formula	space group	case	functional	remark	mean distance from H to 2 O neighbours (for the defect's H, 70-site cell, one k-point) [Å]	distance H···O (to the nearest acceptor that the defect's H faces, 70-site cell, one k-point) [Å]	bond length O-H (the shortest at the defect, 70-site cell, one k-point) [Å]	net spin moment [μB]
hexagonal La2O3	P-3m1	interstitial H next to interstitial O, charge -1, at a 6-fold site of O, C2h symmetry	DFT-r2SCAN	the structure may be metastable in r2SCAN	1.162	1.163	1.161	0